{"formula": "FePtNi2", "sg": "Pmma", "case": "-1.2% uniaxial strain along [100]", "xc": "PET-OMat-S (machine-learned potential)", "volume [Å3/atom]": 12.4}
{"formula": "ZnMgF4", "sg": "P-421m, #113", "xc": "SevenNet-0+D3(BJ) (machine-learned potential)", "remark": "without LO-TO splitting", "highest optical phonon frequency at Γ [cm^-1]": 502}
{"formula": "Rh3Si2", "sg": "P-3m1", "case": "+3% biaxial strain in the (10-10) plane", "xc": "PBEsol", "DOS within ~0.2 eV of EF [states/eV per atom]": 0.261, "energy relative to the unstrained structure [meV per atom]": 22.79, "avg. in-plane stress (+ = tension) [GPa]": 8.599}
{"formula": "NbHf3O8", "sg": "P4/mmm, #123", "xc": "PBEsol", "remark": "doubtful", "DOS within ~0.4 eV of EF [states/eV per atom]": 0.307}
{"formula": "Al3Sc2YN6", "sg": "P3m1, #156", "xc": "PBEsol", "calculated band gap [eV]": 0.19}
{"formula": "Zn6SeS2Te3", "sg": "P31m", "case": "+1.6% biaxial strain in the (0001) plane", "xc": "PET-OMat-S (machine-learned potential)", "energy relative to the unstrained structure [meV per atom]": 4.251, "avg. in-plane stress (+ = tension) [GPa]": 1.625}
{"formula": "Ruddlesden–Popper Nb2SrLi2O7", "sg": "Cmcm, #63", "case": "+1.5% biaxial (001) strain at constant perpendicular cell length", "xc": "PBE", "energy relative to the unstrained structure [meV per atom]": 4.178, "avg. in-plane stress (+ = tension) [GPa]": 3.798}
{"formula": "Hg6CdCaS8", "sg": "P-42m, #111", "case": "2 GPa", "xc": "PBEsol", "electron effective mass [mₑ]": 0.06}
{"formula": "zinc-blende GaN", "case": "2 GPa", "xc": "PBEsol", "calculated lowest direct band-gap energy E_dir [eV]": 1.794, "experiment": "GaN (sphalerite, F-43m) at ambient pressure: band gap 3.27 eV"}
{"formula": "ScGe2SbTe5", "sg": "P3m1, #156", "case": "-0.5% (0001) biaxial strain", "xc": "LDA", "remark": "doubtful: the k-points may have missed a band edge, or a crossing of bands", "calculated band gap [eV]": 0.40}
{"formula": "HfTa5N6", "sg": "P-6m2", "xc": "r2SCAN", "ρ [g/cc]": 15.01, "average nearest-neighbor distance ⟨dNN⟩ [Å]": 2.208, "unit-cell parameter a [Å]": 2.975, "lattice parameter c [Å]": 16.85, "average nearest-neighbor distance at the 6-coordinate Ta site [Å]": 2.213}
{"formula": "Sn3Zn2HgP6", "sg": "P-4m2, #115", "case": "-1% (110) biaxial strain", "xc": "PBE", "volume [Å3/atom]": 24.0}
{"formula": "Al2Mn3La3C2", "sg": "P-4m2, #115", "case": "12 GPa", "xc": "PBEsol", "DOS within ~0.2 eV of EF [states/eV per atom]": 0.780, "degree of spin polarisation around EF [%]": 0.82, "maximum local spin moment [μ_B]": 2.377}
{"formula": "lonsdaleite Ge", "case": "ε_[11-20] = +0.8%, uniaxial", "xc": "AM05", "min. optical phonon freq. at Γ (imag. as negative) [cm^-1]": 49.52}
{"formula": "AlGa2In2P5", "sg": "R3m, #160", "xc": "PET-OMat-S (machine-learned potential)", "volume [Å3/atom]": 23.0}
{"formula": "SnTiBa2O6", "sg": "P4/mmm, #123", "case": "-1.5% (001) biaxial strain", "xc": "PBEsol", "unit-cell parameter a [Å]": 5.630, "lattice parameter c [Å]": 4.104, "ρ [g/cc]": 6.856, "average nearest-neighbor distance ⟨dNN⟩ [Å]": 2.146, "minimum distance from Ti to its nearest neighbors [Å]": 1.936, "maximum first-shell bond length around titanium [Å]": 2.052}
{"formula": "SnGeSb4Te8", "sg": "C2/m, #12", "case": "-1% (100) biaxial strain", "xc": "rev-vdW-DF2", "energy relative to the unstrained structure [meV per atom]": 1.422, "avg. in-plane stress (+ = tension) [GPa]": -0.714}
{"formula": "Ga2InBi3N6", "sg": "P3m1, #156", "xc": "PET-OMAD-S (machine-learned potential)", "formation energy from the elements [eV atom⁻¹]": 0.27}
{"formula": "Al3P2As", "sg": "P3m1, #156", "case": "ε_[0001] = +0.5%, uniaxial", "xc": "PBEsol", "remark": "without LO-TO splitting", "highest optical phonon frequency at Γ [cm^-1]": 431}
{"formula": "MoVS4", "sg": "C2/m, #12", "xc": "rVV10", "formation energy from the elements [eV atom⁻¹]": -0.84}
{"formula": "InAgCd2", "sg": "F-43m, #216", "xc": "PBEsol", "remark": "doubtful: the cell is unstable against strain in DFT", "elastic constant C11 [GPa]": 40.98, "elastic constant C12 [GPa]": 71.33, "elastic constant C44 [GPa]": -2.86}
{"formula": "W3MoS8", "sg": "P-6m2", "case": "+2.4% biaxial strain in the (0001) plane, other dimensions held", "xc": "PBE+D3(BJ)", "hole conductivity effective mass (directional harmonic mean) [mₑ]": 0.619, "energy relative to the unstrained structure [meV per atom]": 17.45, "avg. in-plane stress (+ = tension) [GPa]": 6.580}
{"formula": "LaCN2Cl", "sg": "P21/m, #11", "case": "+4.5% (001) biaxial strain", "xc": "PBEsol", "maximum first-shell bond length around lanthanum [Å]": 2.729, "strain along the (001) plane normal [%]": -3.376}
{"formula": "InScN2", "sg": "P-4m2", "xc": "PBEsol", "ρ [g/cc]": 5.283, "average nearest-neighbor distance ⟨dNN⟩ [Å]": 2.107, "unit-cell parameter a [Å]": 3.493, "lattice parameter c [Å]": 4.837, "average nearest-neighbor distance at the 4-coordinate In site [Å]": 2.162}